Calculated properties

Calculations on thermal atomic layer deposition of MoSi2 from MoBr4 followed by Si3H8 on the Mo/Si-terminated (110) surface of tetragonal MoSi2 (doses: 10 Pa for 2 s then 100 Pa for 10 s, with 5 s purges) with a mean-field microkinetic model on r2SCAN+rVV10//rev-vdW-DF2 (worse than guessing on published processes) (remark: this model missed its lab check; growth from the precursor alone may be false) yield a lowest temperature of the ALD window (scanned from 50 to 400 °C) of 375 °C. With r2SCAN ΔSCF on r2SCAN+rVV10 geometries, we obtain for a surface Ta atom (bonded to 10 Ta, and to Ge of the adsorbate; level with the adsorbate-free surface's top heavy atom) beside reacted GeH4 (split into GeH (on Ta) and 3 × H (on Ta)) on clean (110) surface of tantalum (adsorbed at a surface density of 0.81 × 10¹⁴ per cm²) (remark: its lab check passed, but had no case like this; other products may be lower) a core-level Ta 4f7/2 binding energy (from the Fermi level, calibrated to one measured line) of 21.78 eV, a core-level Ta 4f7/2 binding-energy shift (relative to the substrate's own line) of 0.21 eV, an initial-state part of the Ta 4f7/2 shift (relative to the substrate's own line) of 0.25 eV and a final-state (screening) part of the Ta 4f7/2 shift (relative to the substrate's own line) of -0.04 eV. With ωB97M-V//ωB97X-D3(BJ), we obtain for the reactant complex of the gas-phase protolysis Mo(NH2)3Cl + NH3 → Mo(NH2)4 + HCl (triplet) (remark: not checked against measurements) an enthalpy at 298 K relative to the separated reactants of -84.1 kJ/mol. Calculations on the band of the Ga-O stretch of O bonded to Ga and Si (mixed with the Si-O stretch of O bonded to Ga and Si; one mode per cell) at the reacting site before the step O-SiH3* + H2O → O-SiH2(OH)* + H2 (earlier: SiH3(NiPr2) binds at O-H and loses NiPr2 as HNiPr2) on OH-terminated amorphous InGaZnO4 (6.9 OH nm⁻²) (1.2 nm² surface cell) with r2SCAN+rVV10 (remark: not checked against measurements; one small patch, and a learned potential made the glass) yield an infrared intensity (per cell, field normal to the surface) of 5.2 km/mol. Calculations on a N atom occupying an O lattice site complexed with a Zr atom occupying a Si lattice site in α-quartz SiO2 (P3221) (charge +2, spin 1/2, about C1 symmetry, nucleus: O with 2 Si at 1.58 to 1.61 Å, 3.45 Å from the atom with the most spin) with DFT-HSE06 yield an isotropic ¹⁷O hyperfine coupling a of -1.89 MHz, an axial ¹⁷O hyperfine coupling b (A∥ = a + 2b) of -2.52 MHz, a quadrupole coupling eQVzz/h of ¹⁷O of -5.20 MHz, a field-gradient asymmetry η of 0.24, a net spin on the atom (in its Voronoi cell) of 0.012 electrons and a net p spin on the atom (in its PAW sphere) of 0.011 electrons. Calculations on a Ga atom (bonded to 4 O; 3.58 Å from the defect) at an O vacancy (charge 0; the missing O was bonded to 2 In and 2 Ga; nearest metals Ga at 1.7 Å, In at 1.9 Å, Ga at 2.6 Å, In at 2.7 Å and Ga at 3.6 Å) in amorphous 2:3:1 indium-gallium-zinc oxide with LAK on r2SCAN geometries (remark: such values missed their lab check; a learned potential made the glass) yield a quadrupole coupling C_Q of ⁷¹Ga of 8.6 MHz. With r2SCAN+rVV10, we obtain for adsorbed Cr(CO)6 on a bare monoclinic ZrO2 (-111) surface (molecular adsorbate, areal density 0.75 nm⁻²) (remark: not checked against measurements) an adsorption energy (negative if bound) of -1.48 eV. Calculations on zinc on the aluminum sublattice at the Al-core 90° Shockley partial dislocation in AlAs (F-43m) (Burgers vector 1/6⟨112⟩, line along ⟨110⟩, glide plane (111), core structure: glide set, with the double-period reconstruction, one defect per 16.1 Å of line) with dielectric-dependent r2SCAN hybrid on r2SCAN geometries (remark: the same calculation in r2SCAN missed its lab check in Si; includes the potential of a charged line, which depends on the cell) yield a binding energy to the dislocation (positive if they attract, Fermi level at mid-gap, charge +1 at the core and -1 in the bulk) of 0.82 eV. With RPBE, we obtain for Mg impurity at a Σ19 [1-10](331) symmetric tilt GB in fcc Al (one segregated atom for every 0.87 nm² of boundary) (remark: only its sign in r2SCAN was checked against measurements) a Rice-Wang change in the work of separation per solute atom (negative if embrittling) (solute at its most stable site on either fracture surface) of -0.20 eV. Calculations on a freestanding 1.21 nm thick membrane with (100) surface orientation, made of Ni (Fm-3m) (7-layer slab) with DFT-PBEsol (remark: this method missed its lab check on elements' work functions) yield a work function of 5.06 eV. Calculations on Ti–N bond cleavage in Ti(OH)3-NHTi(OH)3 (a cluster model of an oxidized titanium nitride surface) by HBr in aqueous solution (3 additional explicit water molecules, 1 M preassociated etchant, incoming ligand binds to the metal first) with ωB97M-V/SMD//B3LYP-D4 (remark: this method missed its lab check; rough, as its top isn't a saddle; the metal has fewer neighbors than in many solids, so may react far more easily than its film; the metal may hold too few waters; ωB97M-V's barriers on metals are below measured ones; forms with a further bridge, which can be much lower, were left out) yield a gas-phase electronic part of the Gibbs energy barrier at 25 °C of 46.7 kJ/mol, a continuum solvation part of the Gibbs energy barrier at 25 °C of -4.1 kJ/mol, a zero-point part of the Gibbs energy barrier at 25 °C of -8.8 kJ/mol, a thermal enthalpy part of the Gibbs energy barrier at 25 °C of 0.8 kJ/mol and an entropic (-TΔS) part of the Gibbs energy barrier at 25 °C of -2.0 kJ/mol. With DFT-r2SCAN, we obtain for an ordered alloy with S substituting for 1 of 16 Ge atoms in Ge (Fd-3m) (neutral Ge15S supercell, space group F-43m, (111)[11-2] shear, all other stress components relaxed) a distance between the Ge-S neighbours that the load stretches most (at 31.5% shear strain) of 2.977 Å. With DFT-r2SCAN, we obtain for C on O's site next to a vacancy of O in monoclinic HfO2 (P21/c) (on the O site with 4 Hf neighbours at a mean 2.20 Å and the O site with 3 Hf neighbours at a mean 2.08 Å, net spin 0 μB at charge +2 and 1 μB at charge +1, in a metastable form at charge +1) (remark: it has rearranged away from the named sites; one charge is never the lowest (negative U); one vibration describes it poorly; from an extrapolated curve; such values missed their lab check) a Huang Rhys factor (charge +1, from the geometry of charge +2) of 35. Calculations on a Ga atom (bonded to 4 O; 3.89 Å from the defect) at an O vacancy (charge 0; the missing O was bonded to 1 In and 2 Ga; nearest metals Ga at 1.5 Å, In at 1.5 Å, Ga at 2.5 Å, Ga at 3.3 Å and In at 3.4 Å) in amorphous In-Ga oxide (In:Ga = 1:2) with DFT-r2SCAN (remark: not checked against measurements; a learned potential made the glass; with the core hole its sign may differ) yield an initial-state Ga 1s binding-energy shift (relative to its element's mean in the defect-free film) of 0.38 eV and an initial-state Ga 1s binding-energy shift (relative to the same atom without the defect) of 0.00 eV. With r2SCAN + one-dimensional multiphonon theory with HSE06 coupling, we obtain for a Pt atom occupying a Si lattice site in 3C-SiC (F-43m) (spin magnetic moments of 0 and 1 μB in charge states +2 and +1, respectively) (remark: the same atoms are lower as another defect; the carrier changes its orbital on the way; such values missed their lab check badly, and real capture can be far faster) a direct multiphonon capture cross-section at 300 K (hole capture at charge +1) of 2.1e-18 cm². Calculations on Co2PdTa4Se12 (C2/m) (after r2SCAN structural relaxation, unit cell with b < a < c) with DFT-r2SCAN (remark: without dispersion, so weakly bound layers or chains may lie too far apart; its Fermi surface is small, so slight doping could change this greatly) yield a mean Fermi velocity of 5.17 ×10⁵ m/s. Calculations on CuAl2 (I4/mcm) (C16 phase, under uniaxial tensile stress along [100]) with DFT-r2SCAN yield a transverse strain (perpendicular to the load and to [010], at 9.4% tensile strain) of -0.7 %, a transverse strain (perpendicular to the load and to [010], at 10% tensile strain) of -0.8 %, a transverse strain (perpendicular to the load and to [010], at 11.2% tensile strain) of -0.8 %, a transverse strain (perpendicular to the load and to [010], at 11.9% tensile strain) of -0.7 % and a transverse strain (perpendicular to the load and to [010], at 12.5% tensile strain) of -0.3 %. Calculations on argon interstitial at the 90° Shockley partial in Si (Fd-3m) (Burgers vector 1/6⟨112⟩, line along ⟨110⟩, glide plane (111), core structure: glide set, with the single-period reconstruction, one defect per 15.4 Å of line) with HSE06 on r2SCAN geometries (remark: the same calculation in r2SCAN missed its lab check; the clean core has a lower form, which was corrected for) yield a binding energy to the dislocation (positive if they attract, Fermi level 0.1 eV above the valence band) of 2.72 eV and a binding energy to the dislocation (positive if they attract, Fermi level 0.98 eV above the valence band) of 2.94 eV. Calculations on an In atom (bonded to 5 O at 2.06 to 2.49 Å) in amorphous 5:1:3 indium-gallium-zinc oxide (no defects, quench #6) with r2SCAN with semicore states (remark: such values missed their lab check, which had only other elements; a learned potential made the glass) yield a quadrupole coupling C_Q of ¹¹⁵In of -160 MHz. Calculations on an O atom (bonded to 3 In, 1 Ga and 1 Zn; to 3 In and 1 Ga without the defect; 2.82 Å from the defect) at an O vacancy holding one H (charge -1; as H on metal; the missing O was bonded to 3 In and 1 Zn; nearest metals In at 1.9 Å, Zn at 2.2 Å, In at 2.3 Å, In at 2.5 Å and Ga at 3.2 Å) in amorphous In-Ga-Zn oxide (In:Ga:Zn = 4:1:1) with LAK on r2SCAN geometries (remark: such values missed their lab check; a learned potential made the glass; it may ionize in a larger cell; metals trap two of the electrons, and in HSE06 such forms are almost never as stable as charge +1) yield a quadrupole coupling C_Q of ¹⁷O of -1.80 MHz. With rev-vdW-DF2, we obtain for the reaction MoO(acac)* → MoO* + acac* on Mo(321) (acac: acetylacetonate) (remark: this method missed its lab check) an activation barrier from the adsorbed reactant of 0.67 eV. With PBEsol on r2SCAN+rVV10 geometries, we obtain for Ba4Hf3O10 in the Ruddlesden-Popper structure ((001)-oriented film under 0% biaxial strain, space group I4/mmm, axes of the ideal Ruddlesden-Popper cell with a ≤ b) (remark: this method missed its lab check) an optical permittivity along a of 4.58, an optical permittivity along b of 4.58 and an optical permittivity along c of 4.61. With ωB97M-V/C-PCM//B3LYP-D4, we obtain for the aqueous oxidation of the Si-Si bond of SiF3-SiH2BH3⁻ (a cluster model of boron-doped silicon) by peracetic acid (3 further explicit waters, etchant at 1 mol/L, multistep oxidation) (remark: this method missed its lab check; the change with temperature is unreliable) a log10 of the Eyring rate per bond in s⁻¹ (80 °C, 1 mol/L of etchant) of -0.8. Calculations on a defect-free freestanding 1H-WSe2 monolayer with one O atom on it (landing-site geometry) with r2SCAN+rVV10 yield a distance from the sheet's mid-plane of 3.18 Å, a Bader charge of O of -0.93 e, a magnetic moment in the PAW sphere of O of 0.00 μB, a shortest distance from the guest O to the sheet's Se of 1.66 Å, a largest displacement of an atom of the sheet of 0.16 Å and a net spin moment of 0.00 μB. With optB88-vdW//rev-vdW-DF2, we obtain for AlCp adsorbed on Al-terminated NiAl(100) (remark: the same calculation in rev-vdW-DF2 missed its lab check on binding energies; an adsorbate's ring lies on the surface, and has nearly left its metal) a harmonic free energy of adsorption at 10 Pa (200 °C) of -1.28 eV, a harmonic free energy of adsorption at 10 Pa (300 °C) of -0.99 eV and a harmonic free energy of adsorption at 10 Pa (400 °C) of -0.70 eV. With DFT-HSE06, we obtain for an H-decorated V_Si near the Si4O5N2/Si(001) interface (at a depth of 1.0 Å in the Si from interface 1) (remark: one site in one model; the passivant doesn't stay bonded at the defect; the defect moves or rebonds away from this site) a net spin moment (charge state +1) of 0.00 μB, a length of the H atom's shortest bond, to Si (charge state +1) of 1.458 Å and an intrinsic atomic orbital (IAO) charge of the H atom (charge state +1) of -0.18 e. With HSE06 on r2SCAN geometries, we obtain for an O atom (bonded to 1 Ga and 3 Zn; 3.66 Å from the defect) at interstitial H (charge +1; as a hydroxyl; nearest metals Ga at 2.5 Å, Zn at 2.6 Å, Zn at 2.7 Å, Ga at 2.8 Å and Zn at 3.0 Å) in amorphous Ga-Zn-O with Ga:Zn = 1:2 (remark: such values missed their lab check; a learned potential made the glass; includes a lasting rearrangement of the glass) a quadrupole coupling C_Q of ¹⁷O of 5.09 MHz. With r2SCAN+rVV10, we obtain for the etch step (*N)(*O)2Si(NH2) + HF(g) + H2O(g) → (*N)(*O)SiF(NH2) + *OH + H2O(g) (HF breaking the Si-O back bond, with H2O as the proton's relay) on amorphous Si2N2O surface with 1.7 NH2/nm², 3.4 OH/nm² and 3.4 NH/nm² (attack on the 1.63 Å bond of the Si with pre-reaction bonds to O (1.63, 1.64 Å) and N (1.71, 1.72 Å), in a cell of 1.18 nm²) (remark: not checked against measurements; its edge-sharing tetrahedra may be unusually reactive; one patch of a glass that a learned potential made; one site of one small amorphous model; the surface is metastable, as it has a lower form) a reaction energy (from the separated reactants to the separated products) of -0.34 eV and a reaction energy (from the separated reactants to the adsorbed products, before desorption) of -1.30 eV. With HSE06-D3(BJ) on r2SCAN+rVV10 geometries, we obtain for one F atom on free-standing monolayer h-BN with a 21.8° tilt boundary of pentagons and heptagons, with N-N bonds (the relaxed defect's two sides differ, and one is called the upper, at the transition state for passing through) (remark: bonds of the sheet break open) a net spin moment of 1 μB. Calculations on aqueous-phase [Ti(C4H4O6)(H2O)4]+ (octahedral, doublet, ligand bound by 1 alcohol O and 1 carboxyl O, protonated at alcohol O and carboxyl O; ligand, in any protonation state: L-tartrate) with ωB97M-V/SMD//B3LYP-D4 with no outer waters yield a Wiberg bond order from Ti to the ligand's alcohol O of 0.88, a Wiberg bond order from Ti to the ligand's carboxyl O of 0.41, a lowest Wiberg bond order from Ti to water of 0.30 and a highest Wiberg bond order from Ti to water of 0.36. With rev-vdW-DF2, we obtain for atomic C adsorbate/Rh(100) system a shortest bond from adsorbate C to surface Rh of 1.99 Å. With harmonic transition-state theory on RPBE//rev-vdW-DF2, we obtain for the reaction Pt(CH3)3(Cp)* → Pt(CH3)2(Cp)* + CH3* on Si-terminated PtSi(011) (axes b < a < c) precovered with 3.8 CH3 per nm² (supercell area of 1.58 nm²) (remark: the saddle is mainly another motion than the bond's breaking; may be too fast, as any rise to the separated fragments isn't counted; the reactant is unbound in this method, so this means little) a log10 of the forward rate constant in s⁻¹ (200 °C) of 4.3, a log10 of the forward rate constant in s⁻¹ (300 °C) of 5.9 and a log10 of the forward rate constant in s⁻¹ (400 °C) of 6.9.